Simulation summary

MgHgSe2 (space group Cm) / r2SCAN+rVV10 / E_hull: 58 meV per atom / atomisation energy per atom: 2.80 eV per atom / calculated density: 6.38 g/cm³ / energy of formation including the spin-orbit interaction: -0.809 eV per atom
Y6C2S (space group C2/m) / r²SCAN / ħω_p: 2.33 eV / root mean square (RMS) electron velocity on the Fermi surface: 3.06 ×10⁵ m/s / bulk resistivity × electron mean free path: 29.2 ×10⁻¹⁶ Ω m² / minimum plasma frequency: 1.04 eV / plasma frequency along the direction where it is highest: 3.32 eV / ρλ product along the best axis: 14.9 ×10⁻¹⁶ Ω m²
RbCu2F7 (space group C2/c) / r²SCAN / E_hull: 70 meV per atom / atomisation energy per atom: 3.39 eV per atom / calculated density: 4.05 g/cm³
CaZrBi (space group I4/mmm) / r2SCAN+rVV10 / λ at the reflectance dip: 580 nm / reflectance at the dip minimum: 32 %
LuOs2Al10 (space group Cmcm) / r²SCAN / Al 3p orbital occupancy per atom: 2.1 / DOS-weighted average of E − E_F over occupied Al 3p states: -4.13 eV
PbMoP2O8 (space group C2/c) / r2SCAN+U / net spin moment: 0.0 μ_B/atom
Ca2AgOsO6 (space group R3) / r²SCAN / formation enthalpy: -1.9 eV per atom
K2LiAsS4 (space group Fddd) / r2SCAN+rVV10 shifted to the HSE06 gap / n(0): 1.97 / optical permittivity ε_opt: 3.88 / optical constant n at 589 nm: 2.04 / optical anisotropy Δn in the long-wavelength limit: 0.040 / birefringence Δn at 589 nm: 0.050 / Abbe value: 18
K3SnF7 (space group Cm) / r2SCAN shifted to the HSE06 gap / direct optical absorption onset E_onset at 1 μm⁻¹: 7.17 eV / calculated energy difference ΔE (absorption onset minus band gap): 0.57 eV / direct optical absorption onset E_onset at 10 μm⁻¹: 8.08 eV / α_direct at λ = 589 nm: 0.00 per μm / ideal PCE at 0.5 μm absorber thickness (direct transitions only): 0.0 %
MnFe2 (space group I41/amd) / r²SCAN / real part ε_1 of the complex permittivity for 633 nm light: -6.9 / dielectric loss factor ε″ at 633 nm wavelength: 25
CaFeAuP (space group P4/nmm) / r²SCAN / average volume of calcium atoms by Bader partitioning: 13.5 Å3 / average volume of iron atoms by Bader partitioning: 11.9 Å3 / average volume of gold atoms by Bader partitioning: 25.3 Å3 / average volume of phosphorus atoms by Bader partitioning: 24.2 Å3
Zr3CoAl3Si2 (space group P-62m) / r²SCAN / principal component of the electric field gradient at the zirconium site: -2.04 ×10²¹ V/m² / η_Q(Zr): 0.52 / absolute value of eQV_zz/h at the zirconium nucleus: 8.70 MHz / highest nuclear quadrupole resonance frequency of zirconium: 2.49 MHz / principal component of the electric field gradient at the cobalt site: 0.02 ×10²¹ V/m² / principal component of the electric field gradient at the aluminum site: -1.94 ×10²¹ V/m²